Computed values

| formula | symmetry | case | theory | remark | result |
|---|---|---|---|---|---|
| triclinic FeS<sub>6</sub>Se<sub>9</sub>Zn<sub>14</sub> | P1, No. 1 | - | PBEsol+DMFT | - | max. long-lived d moment (PM state) 3.844 Bohr magnetons; maximum short-time (τ = 0) d-shell moment 3.869 Bohr magnetons |
| double perovskite Ba<sub>2</sub>MoNiO<sub>6</sub> | - | neutral Li interstitial, 40-atom cell | PBEsol+DMFT | not the ground state | max. long-lived d moment (PM state) 1.868 Bohr magnetons; maximum short-time (τ = 0) d-shell moment 1.914 Bohr magnetons |
| (100)-oriented tetragonal Co<sub>5</sub>FeZn<sub>2</sub> surface | I4/mmm, No. 139 | 3.9 Å film | PBEsol+DMFT | - | max. long-lived d moment (PM state) 2.628 Bohr magnetons; maximum short-time (τ = 0) d-shell moment 2.806 Bohr magnetons |
| tetragonal CFe<sub>2</sub>MnSc | P4/mmm, No. 123 | - | PBEsol+DMFT | - | max. long-lived d moment (PM state) 1.359 Bohr magnetons; maximum short-time (τ = 0) d-shell moment 2.249 Bohr magnetons |
| VPt14Ni | P4/mmm | neutral Pt vacancy (site 4 of 5), 32-atom cell | PBEsol+DMFT | - | max. long-lived d moment (PM state) 0.420 Bohr magnetons; maximum short-time (τ = 0) d-shell moment 1.867 Bohr magnetons |
| tetragonal AgAl<sub>3</sub>Mn<sub>2</sub> | P4/mmm, No. 123 | - | PBEsol+DMFT | - | max. long-lived d moment (PM state) 2.451 Bohr magnetons; maximum short-time (τ = 0) d-shell moment 2.894 Bohr magnetons |
| Pd3NiSb8 | R-3 | (0001) surface, 3.7 Å film | PBEsol+DMFT | - | max. long-lived d moment (PM state) 0.035 Bohr magnetons; maximum short-time (τ = 0) d-shell moment 0.937 Bohr magnetons; mass enhancement m*/m 1.018 |
| L12 Pt<sub>3</sub>Ti | Pm-3m, No. 221 | - | PBEsol+DMFT | - | max. long-lived d moment (PM state) 0.116 Bohr magnetons; maximum short-time (τ = 0) d-shell moment 1.554 Bohr magnetons |
| (100)-oriented tetragonal Fe<sub>4</sub>Ge<sub>2</sub>Hf surface | P4<sub>2</sub>/mnm, No. 136 | 6.9 Å film | PBEsol+DMFT | - | max. long-lived d moment (PM state) 2.499 Bohr magnetons; maximum short-time (τ = 0) d-shell moment 2.720 Bohr magnetons |
| D022 Al<sub>3</sub>Nb | I4/mmm, No. 139 | Be substitutional on Al (site 1 of 2), 6.67% Be | PBEsol+DMFT | - | max. long-lived d moment (PM state) 0.115 Bohr magnetons; maximum short-time (τ = 0) d-shell moment 1.712 Bohr magnetons |
| cubic Fe<sub>4</sub>TaV | F-43m, No. 216 | neutral Ta antisite on the vanadium site, 24-atom cell | PBEsol+DMFT | - | max. long-lived d moment (PM state) 0.779 Bohr magnetons; maximum short-time (τ = 0) d-shell moment 2.033 Bohr magnetons |
| cubic Cr<sub>4</sub>CuGaS<sub>8</sub> | F-43m, No. 216 | neutral Cu antisite on the S site (next to 3 Cr and 1 Cu), 28-atom cell | PBEsol+DMFT | not the ground state | max. long-lived d moment (PM state) 3.437 Bohr magnetons; maximum short-time (τ = 0) d-shell moment 3.623 Bohr magnetons |
| MnCN2 | R-3m | As substituting for N, 1 in 16 | PBEsol+DMFT | - | max. long-lived d moment (PM state) 4.792 Bohr magnetons; maximum short-time (τ = 0) d-shell moment 4.814 Bohr magnetons |
| cubic Al<sub>8</sub>Co<sub>15</sub>IrTa<sub>8</sub> | F-43m, No. 216 | - | PBEsol+DMFT | - | max. long-lived d moment (PM state) 0.633 Bohr magnetons; maximum short-time (τ = 0) d-shell moment 1.479 Bohr magnetons |
| (100)-oriented tetragonal Co<sub>2</sub>IrRh surface | I-4m2, No. 119 | 3.6 Å film | PBEsol+DMFT | - | max. long-lived d moment (PM state) 1.667 Bohr magnetons; maximum short-time (τ = 0) d-shell moment 1.926 Bohr magnetons |
| tetragonal Co<sub>3</sub>Fe<sub>4</sub>Pd | I4/mmm, No. 139 | - | PBEsol+DMFT | - | max. long-lived d moment (PM state) 2.307 Bohr magnetons; maximum short-time (τ = 0) d-shell moment 2.624 Bohr magnetons |